Simulation summary

Calculations on trigonal C1 Hg1 O1 Zr1 (P3m1, #156) with PBEsol (remark: doubtful: the gap is so narrow that the bands may be crossed or inverted) yield a computed electronic band gap of 0.1 eV.

With PBEsol, we obtain for cubic FeO (ferrous oxide) (Fm-3m, #225) (+0.8% isotropic strain within the (111) plane) a magnetic moment of 2.0 Bohr magnetons per atom.

Calculations on monoclinic Cd1 Mg1 Se4 Zn2 (Pm, #6) with rSCAN yield a computed direct band gap of 1.690 eV.

With rSCAN, we obtain for rock-salt silver(I) chloride (Fm-3m, #225) (+0.75% uniaxial strain parallel to [110]) (remark: doubtful) an orientationally averaged effective hole mass (harmonic average) of 0.668 m0.

With CHGNet 0.3.0 (machine-learned potential), we obtain for orthorhombic B2 Co1 Fe1 (Pmn2_1, #31) (+3% strain along [010], no Poisson relaxation) a total energy per atom referenced to zero strain of 6.229 meV atom⁻¹ and a uniaxial stress (tension positive) of 7.948 GPa.

Calculations on HfZrTiO6 (P3m1) with PBE yield an electron effective mass m* of 1.95 m0.

Calculations on cubic Co2 Hf1 (Fd-3m, #227) with r²SCAN (remark: doubtful; without LO-TO splitting) yield a highest phonon wavenumber at q = 0 (without LO–TO splitting) of 345 cm⁻¹.

With AM05, we obtain for L12 FePt3 (Pm-3m) (remark: not the ground state) a magnetic moment of 1.1 Bohr magnetons per atom. In experiments on FePt3 (disordered, Fm-3m), the saturation moment per atom is 1 μB (disordered by plastic deformation, 24.9 at.% Fe).